First-principles data

Ga3BP3Sb in Amm2
functional: DFT (r2SCAN)
remark: doubtful
mean electron mass: 0.30 m_e

Ba2O6SrW in C2/m
functional: r2SCAN+D3(BJ)
energy of formation: -3.0 eV/atom

BiSb3Ti4Zr4 in Amm2
functional: PET-OMat-S (machine-learned potential)
highest zone-centre vibration of the computed cell: 239.6 cm⁻¹

CuBC4N4 (copper(I) tetracyanoborate) in P-43m, under biaxial strain of -1.6% in the (001) plane
functional: DFT (PBEsol)
energy relative to the unstrained cell: 0.663 meV/atom
mean in-plane stress, positive in tension: -0.423 GPa